DFT (PBEsol) predicts that AsGaInSb (space group P4mm) (-0.75% biaxial strain in the (001) plane) has a volume of 25.0 Å^3/atom.
PET-OMAD-S+D3(BJ) (machine-learned potential) predicts that AgAuLi2S4Sn (space group I222) (remark: doubtful: it relaxed to a cell whose proportions differ from the given one's by over 8%) has a volume of 18.7 Å^3/atom.
optB88-vdW predicts that GaInLi2Se4 (space group I-4) (at 6 GPa) has a volume of 22.3 Å^3/atom.
HSE06+D3(BJ) gives SOF2 (thionyl difluoride) (space group P1) a volume of 17.9 Å^3/atom.